Calculated properties

- Cs<sub>2</sub>SnTe<sub>3</sub> [P-1]: HSE06 calculated least direct gap 1.99 eV, calculated band gap with spin-orbit coupling 1.78 eV, density 4.20 g/cm³, energy above competing phases -12 meV/atom
- VMo<sub>2</sub>C<sub>2</sub> [R-3m]: r2SCAN net magnetic moment 0.00 μB per atom
- MgHg<sub>2</sub>CdTe<sub>4</sub> [I-42m]: phonons at Γ and the response to a field (r2SCAN+rVV10) static permittivity, as AMSET was given it 14.7, polar phonon's effective energy 12 meV
- Zn4MnO5 [I-4], temperature: 300: Boltzmann equation in r2SCAN+U (remark: without scattering by spins) mean lattice thermal conductivity in r2SCAN+U at 300 K 37.3 W/(m K), lattice thermal conductivity in its worst direction at 300 K by the Boltzmann equation in r2SCAN+U 37.06 W/(m K), ratio of the best direction's lattice thermal conductivity to the worst's at 300 K by the Boltzmann equation in r2SCAN+U 1.02